First-principles data

Cd$_{3}$Zn$_{2}$S$_{2}$Se$_{3}$ (R3m) / HSE06 / formation energy per atom: -0.79 eV per atom
Ru$_{3}$RhAl$_{4}$ (I4/mmm) / LDA (remark: doubtful: it includes the strain energy of another functional's geometry) / formation energy per atom: -0.76 eV per atom
InGaSe2 (Pmm2) / LDA (remark: doubtful: it includes the strain energy of another functional's geometry) / formation energy per atom: -0.50 eV per atom
Cd$_{4}$STe$_{3}$ (Pmn2$_{1}$) / PBEsol / formation energy per atom: -0.43 eV per atom
Mg3ZnBi2Sb2N8 (P1) / MACE-MPA-0+D3(BJ) (machine-learned potential) (remark: doubtful: it relaxed to a cell whose proportions differ from the given one's by over 8%) / formation energy per atom: -0.15 eV per atom
Ca$_{3}$Au$_{4}$Ge$_{2}$ (C2/m) / r2SCAN+SOC (remark: doubtful: it includes the strain energy of another functional's geometry) / formation energy per atom: -0.76 eV per atom
Ni$_{3}$Co$_{2}$Pt (Pm) / BEEF-vdW (remark: doubtful: it includes the strain energy of another functional's geometry) / formation energy per atom: 0.00 eV per atom
ScNiSn (F$\bar{4}$3m) / LDA / formation energy per atom: -0.67 eV per atom
FrAsSe$_{3}$ (P2$_{1}$) / r2SCAN / formation energy per atom: -0.60 eV per atom
Mg4Zn3O7 (I4/mmm) / SCAN+rVV10 (remark: doubtful: it includes the strain energy of another functional's geometry) / formation energy per atom: -2.46 eV per atom
Ba$_{2}$IrNiZn$_{6}$ (R$\bar{3}$m) / MACE-MPA-0 (machine-learned potential) / formation energy per atom: -0.29 eV per atom
La4O (Pm-3m) / HSE06 / formation energy per atom: -1.11 eV per atom